Simulation summary

## CsKRb2Mg4Sb4 [I4mm]
r2SCAN+D3(BJ) results
orientationally averaged electronic relative permittivity ε_r,∞: 6.618
long-wavelength index of refraction (isotropic average): 2.572

## monoclinic Li2YSbTe4 [P2/m, no. 10]
PBEsol results
remark: doubtful
orientationally averaged electronic relative permittivity ε_r,∞: 13.35
long-wavelength index of refraction (isotropic average): 3.654

## Cs2K2OI2 [I4/mmm]
r2SCAN+D3(BJ) results
orientationally averaged electronic relative permittivity ε_r,∞: 2.921
long-wavelength index of refraction (isotropic average): 1.709

## ZnAl2TiO6 [R3]
LDA+U results
orientationally averaged electronic relative permittivity ε_r,∞: 4.451
long-wavelength index of refraction (isotropic average): 2.110
birefringence n_∥ − n_⊥ relative to the optic axis: -0.090

## rhombohedral Zn3Al2S5Se [R3, no. 146], biaxial ε_∥ = -0.5%, (0001) plane
r2SCAN+D3(BJ) results
orientationally averaged electronic relative permittivity ε_r,∞: 5.087
long-wavelength index of refraction (isotropic average): 2.256
birefringence n_∥ − n_⊥ relative to the optic axis: 0.018

## Ag2LiRhH6 [P-3m1]
r2SCAN results
orientationally averaged electronic relative permittivity ε_r,∞: 4.667
long-wavelength index of refraction (isotropic average): 2.160

## SrAu2SiS3Se [P1]
PBEsol results
remark: doubtful
orientationally averaged electronic relative permittivity ε_r,∞: 7.161
long-wavelength index of refraction (isotropic average): 2.676

## monoclinic CsKSb2O4 [C2, no. 5]
r2SCAN+D3(BJ) results
orientationally averaged electronic relative permittivity ε_r,∞: 3.299
long-wavelength index of refraction (isotropic average): 1.816

## monoclinic CuZnAlSe3 [Cm, no. 8]
PBEsol results
remark: doubtful
orientationally averaged electronic relative permittivity ε_r,∞: 8.343
long-wavelength index of refraction (isotropic average): 2.889

## orthorhombic Be2Cd3STe4 [Imm2, no. 44], at 8 gigapascals
PBEsol results
remark: doubtful
orientationally averaged electronic relative permittivity ε_r,∞: 8.478
long-wavelength index of refraction (isotropic average): 2.912

## monoclinic Mg2CdZnSeS3 [Pm, no. 6]
r2SCAN+D3(BJ)-ATM results
orientationally averaged electronic relative permittivity ε_r,∞: 4.715
long-wavelength index of refraction (isotropic average): 2.171

## tetragonal SrAgSeCl [P4/nmm, no. 129]
PBEsol results
remark: doubtful
orientationally averaged electronic relative permittivity ε_r,∞: 6.491
long-wavelength index of refraction (isotropic average): 2.548